Computed values

Ca-Mg-Bi compound CaMgBi [P4/nmm]; r2SCAN+rVV10 (remark: the magnetic order is undecided); highest magnetic moment on any atom 0.19 μB; saturation magnetic polarisation Js 0.12 T; abs((N_↑ − N_↓)/(N_↑ + N_↓)) at EF 37 %
YTiNbO₆ (yttrium titanium niobium oxide) [P2₁/c]; r2SCAN; mass per unit volume 5.12 g/cm³; energy relative to competing phases 7 meV atom⁻¹; energy of cohesion 7.00 eV/atom